r²SCAN+rVV10 predicts that an N atom (bonded to 2 C and Sn, and to Si of the surface) of intact adsorbed Sn(NMe2)4 on α-cristobalite SiO₂(101) at a surface fluorine coverage of 4.9 nm⁻² (adsorption density 0.61 nm⁻²) has a minimum bond distance r_min(N–C) of 1.48 Å, a maximum N–C bond length of 1.49 Å, a N–Sn bond length of 2.16 Å, a distance from adsorbate N to the bonded surface Si atom of 1.99 Å and a height above the topmost non-hydrogen atom of the adsorbate-free surface of 0.6 Å.
r²SCAN+rVV10 gives an N atom (in C8H20N2OTa; bonded to 2 C and Ta) of the adsorbed product of the step O-Ta(NtBu)(NEt2)2* + H2O → O-Ta(NtBu)(NEt2)(OH)* + HNEt2 (earlier: Ta(NtBu)(NEt2)3 binds at O-H and loses NEt2 as HNEt2) on amorphous InGaZnO4 with 6.9 OH per nm² (coverage 0.86 per nm²) (remark: one small patch, and a learned potential made the glass; the surface is metastable, as it has a lower form; the product may have lower forms) a minimum bond distance r_min(N–C) of 1.46 Å, a maximum N–C bond length of 1.47 Å, a N–Ta bond length of 1.98 Å and a height above the topmost non-hydrogen atom of the adsorbate-free surface of 2.0 Å.
r²SCAN+rVV10 predicts that an N atom (in C4H12NSi; bonded to 2 C and Si, and to Ta of the surface) of reacted SiMe2(NMe2)2 (split into C4H12NSi (on Ta), C2H5N (on Ta) and H (on Ta)) on bare Ta(110) (coverage 0.81 per nm²) (remark: other products may be lower) has a minimum bond distance r_min(N–C) of 1.47 Å, a maximum N–C bond length of 1.48 Å, a N–Si bond length of 1.86 Å, a distance from adsorbate N to the bonded surface Ta atom of 2.30 Å and a height above the topmost non-hydrogen atom of the adsorbate-free surface of 2.5 Å.
r²SCAN+rVV10 gives an N atom (bonded to 2 C and Ga; accepting an H bond from O; one of 3 alike) of intact adsorbed Ga(NMe2)3 on hydroxyl-covered (0001) face of alpha-Al₂O₃ bearing 15.3 bridged OH groups per square nanometre (adsorption density 0.73 nm⁻²) a minimum bond distance r_min(N–C) of 1.45 Å, a maximum N–C bond length of 1.46 Å, a N–Ga bond length of 1.91 Å, a d(H···A) of the H-bond accepted from O of 1.66 Å and a height above the topmost non-hydrogen atom of the adsorbate-free surface of 2.5 Å.
r²SCAN+rVV10 gives an N atom (in C6H14N; bonded to 2 C, and to 2 Mo of the surface) of the adsorbed product of the step SiH3(NiPr2) → SiH3* + NiPr2* on 0.5 ML O(3-fold hollow)/Mo(110)-(2×1) (adsorption density 0.89 nm⁻²) (remark: the product may have lower forms) a minimum bond distance r_min(N–C) of 1.49 Å, a maximum N–C bond length of 1.50 Å, a shortest N–Mo_surf bond distance of 2.21 Å, a maximum N–Mo bond distance to the substrate of 2.28 Å and a height above the topmost non-hydrogen atom of the adsorbate-free surface of 0.9 Å.